compound & symmetry & functional & remark & formation energy [eV/atom] \\
\hline
monoclinic In$_{2}$V$_{2}$O$_{3}$S$_{3}$ & #5 & r²SCAN & doubtful: it includes the strain energy of another functional's geometry & -1.5 \\
monoclinic In$_{3}$GaN$_{3}$As & #8 & PBEsol & - & 0.0 \\